Simulation summary

Crystal	Case	Method	Remark	Specific resistance added to the clean boundary's [fΩ m²]	Specific resistance [fΩ m²]	Mean electron reflection probability [%]	Landauer conductance per area [×10¹⁵ S/m²]
W at the Σ3 (111)[1-10] symmetric tilt grain boundary (coherent twin) in fcc Rh	substituting for Rh, 1.33 solute atoms per nm²	LAK + Landauer transport	the same calculation in r2SCAN missed its lab check on pure metals' clean boundaries; may not be converged	0.0645	0.132	22.8	1.729